tetragonal CdPb2SeTe2 (I-4m2), in the CdHg2SeTe2 lattice; HSEsol; calculated VBM–CBM gap 0.5 eV
BiTe (Fm-3m), on the lattice of InTe; DFT-HSE06; calculated VBM–CBM gap 0.0 eV
orthorhombic K3Ta2NbO9 (Cmmm); SevenNet-l3i5 (machine-learned potential); heat of formation -2.6 eV/atom
V3Mo2 (I4/mmm); DFT-PBEsol; B0 231 GPa
trigonal Fe2Si (P-3m1), (0001)-plane biaxial strain: +0.5%; PBEsol+DMFT; largest screened d-shell local moment in the paramagnetic phase 2.301 μ_B; largest instantaneous d-shell magnetic moment 2.573 μ_B
AuZn5 (P-62m), at 5 GPa; DFT (LDA); DOS near EF (about ±0.2 eV) 0.157 states/eV per atom
orthorhombic Ta3Ti2W (Cmmm); PET-MAD-S 1.6 (machine-learned potential); cell volume per atom 17 Å³ per atom
orthorhombic TiTaRe2 (Pmmm); DFT-r2SCAN; heat of formation -0.3 eV/atom
cubic CrRh3 (Pm-3m); rSCAN; heat of formation -0.1 eV/atom
monoclinic CuAl5 (C2/m); DFT-r2SCAN; average nearest-neighbor distance at the 12-coordinate Cu site 2.770 angstrom
Lu2Tl2SSe3 (P3m1); DFT-PBEsol (remark: without LO-TO splitting); ω_max(Γ) 249 cm⁻¹
trigonal Be3CdZn2Se6 (P3m1); DFT-r2SCAN; cell volume per atom 21 Å³ per atom
cubic Cu3AsSe4 (P-43m); DFT (LDA); cell volume per atom 20 Å³ per atom
CsRb2As (Fm-3m); SG4 (remark: doubtful); static εr 25
orthorhombic GaAl2Sb3 (Imm2); MGGAC; calculated lowest direct bandgap 2.155 eV
ScInSe2 (P63/mmc), +2% biaxial strain in the (0001) plane, other dimensions held; DFT-HSE06; avg. NN distance rNN 2.883 angstrom; smallest first-neighbour distance of scandium 2.745 angstrom; longest Sc–X distance (X = first-shell neighbor) 2.745 angstrom
orthorhombic FrHO (Cmc21); r2SCAN+D3(BJ)+SOC; cell volume per atom 19 Å³ per atom
cubic BaSrTlTaO6 (F-43m); DFT-HSE06 (remark: doubtful: the cell and its end members may not have kept one structure); enthalpy of mixing ΔH_mix from the Fm-3m end members Sr2TlTaO6 and Ba2TlTaO6 2.710 meV/atom
tetragonal Sr2CaLaIr (P4/mmm); DFT-HSE06; cell volume per atom 41 Å³ per atom
trigonal ZrWS2Te2 (P3m1); rVV10; B0 39 GPa
Ga5N2P2As (R3m); r2SCAN+SOC; cell volume per atom 17 Å³ per atom
Sr4MgAsP7 (Cm); PET-OMAD-S (machine-learned potential); B0 48 GPa
monoclinic Mg2SnGeO6 (C2/m); r2SCAN+D3(BJ)-ATM; average ε∞ 3.734; long-wavelength refractive index n∞ averaged over polarisation directions 1.932
Co2SnGe2 (P-3m1); SCAN; cell volume per atom 15 Å³ per atom